First-principles data

tetragonal Al2Sc5As [I4/mcm]; r2SCAN (remark: metallic, and in good metals electrons carry most of the heat); bulk over shear modulus: 1.55; longitudinal sound speed: 6.20 km/s; transverse sound speed: 3.65 km/s; mean sound speed: 4.05 km/s; Debye temperature: 440 K; minimum lattice thermal conductivity: 1.0 W/(m K)
tetragonal ZrYSi [P4/nmm]; r2SCAN; nearest neighbours (Zr–Si): 2.90 Å; nearest neighbours (Y–Si): 3.05 Å
trigonal InNbTaC [P-3m1]; r2SCAN; reflectance (450 nm): 49 %; reflectance (550 nm): 47 %; reflectance (633 nm): 45 %; reflectance (650 nm): 45 %
orthorhombic GaPd8Mn2 [Immm]; r2SCAN; net magnetic moment: 0.00 μB per atom
cubic Pb4Na15 [I-43d]; r2SCAN; net magnetic moment: 0.04 μB per atom
monoclinic GaIn2Cu3Se6 [C2]; r2SCAN; distance to the next valence band: 0.00 eV
monoclinic TcAuBr6 [C2/m]; r²SCAN+rVV10 shifted to the HSE06 gap; refractive index at long wavelengths: 2.79; electronic permittivity: 7.78; refractive index at 589 nm: 2.43; birefringence at long wavelengths: 0.745; birefringence at 589 nm: 1.133; onset of direct absorption at 1 per μm: 1.31 eV
HoPS4 [I41/acd]; r2SCAN (remark: 4f levels left out); energy above hull: 6 meV/atom; density: 3.96 g/cm³
tetragonal PaTh3Se4 [I4/mmm]; r²SCAN+rVV10; width of hyperbolic range: 0.00 eV; mean interband ε2 from 800 to 2500 nm: 46
CaRhIrGe2 [I-4m2]; r2SCAN; colour CIELAB (L*): 73; colour CIELAB (a*): 0.00; colour CIELAB (b*): 7; colour CIELAB (C*): 7
La8CoNi2Ru [P2/m]; r2SCAN; volume: 30.8 Å³ per atom
Li2FeWO6 [P1]; r²SCAN+U; formation energy: -1.97 eV per atom
monoclinic C16H14CdN2O6 [C2/c]; HSE06; theoretical band gap: 3.69 eV
Cs(C2HO4)(C2H2O4)·2H2O [P-1]; r²SCAN+rVV10; bulk over shear modulus: 2.37; longitudinal sound speed: 3.76 km/s; transverse sound speed: 1.96 km/s; mean sound speed: 2.19 km/s; Debye temperature: 299 K; minimum lattice thermal conductivity: 0.90 W/(m K)
orthorhombic Ga2InIr2NiZr3 [Amm2]; r2SCAN; absorption of a small sphere in water (400 to 700 nm): 11 μm²/μm³; absorption of a small sphere in water (700 to 1350 nm): 3.7 μm²/μm³
monoclinic FeSc2Ge2 [C2/m]; r2SCAN; volume: 17.5 Å³ per atom
orthorhombic InAg2Ca6 [Immm]; r2SCAN; states at the Fermi level per eV per atom of its element (Ca 3d): 0.53; states at the Fermi level per eV per atom of its element (Ag 4d): 0.027; states at the Fermi level per eV per atom of its element (In 5s): 0.016; states at the Fermi level per eV per atom of its element (In 5p): 0.82
tetragonal Ga2MnZr [P4/mmm]; r2SCAN; interband ε2 (0.5 eV): 49; interband ε2 (0.75 eV): 44; interband ε2 (1 eV): 43; interband ε2 (1.25 eV): 30; interband ε2 (1.5 eV): 26; interband ε2 (2 eV): 19
orthorhombic SnAgLa [Pnma]; r2SCAN; mean Bader charge (La): 1.49 e; mean Bader charge (Ag): -0.61 e; mean Bader charge (Sn): -0.87 e
monoclinic BiTl3I4Br2 [C2]; HSE06; theoretical band gap: 2.66 eV
orthorhombic VUC2 [Pnma]; r2SCAN; mean Bader basin volume (U): 15.9 Å³; mean Bader basin volume (V): 8.8 Å³; mean Bader basin volume (C): 11.4 Å³
monoclinic AlBi2S4Cl [C2/m]; r²SCAN + SOC; valence spin splitting: 0.00 meV; valence spin splitting coefficient α: 0.00 eV Å; conduction spin splitting: 0.00 meV; conduction spin splitting coefficient α: 0.00 eV Å
cubic AlCuPdHf [F-43m]; r2SCAN; plasma frequency: 4.28 eV; rms Fermi velocity: 5.53 ×10⁵ m/s; resistivity times mean free path: 15.4 ×10⁻¹⁶ Ω m²
orthorhombic AlErGe [Cmcm]; r2SCAN; elastic constant (C44): 56.2 GPa; elastic constant (C55): 48.8 GPa; elastic constant (C66): 87.3 GPa